At the r2SCAN level, Mn5Fe [Cmmm] (remark: doubtful: the run may have ended in a false, metastable or unconverged electronic or spin state) shows an atomic volume of 13.0 Å3/atom. At the r2SCAN level, Ag2 Hf1 Sn4 Zr1 [#99] shows a D_calc of 9.309 g/cm³, a nearest-neighbor distance averaged over all atoms of 2.921 Å, a lattice parameter a of 4.172 Å, a c of 9.841 Å and a mean separation ⟨d⟩ between silver and its 12 closest neighbors of 3.052 Å.